Simulation summary

A free-standing (010) slab, 1.24 nm thick, of Si2 Ti1 (Fddd) (a < b < c, 18 atomic layers thick, both surfaces Si-terminated and cut 0.72 Å above the next Ti layer, ordered Cl adlayer of 4.9 atoms/nm² on the top surface) was studied in r2SCAN (remark: not checked against measurements), where its surface binding energy per adsorbed Cl atom with respect to ½ Cl2 (negative if favourable, not ZPE-corrected) equals -2.53 eV.